First-principles data

Formula, Symmetry, System, Method, Result
Cs2YAgBr6, Fm-3m, -, TASK, computed VBM–CBM gap 4.64 eV
HfZr2, P6/mmm, -, r²SCAN, bulk resistivity at room temperature 33.3 micro-ohm cm
1T-HfSe₂, -, -, PET-OMAD-S+D3(BJ) (machine-learned potential), volume 22.5 Å3/atom
Cd₂OS, P3m1, pressurized to 1 GPa, r2SCANh, computed VBM–CBM gap 0.49 eV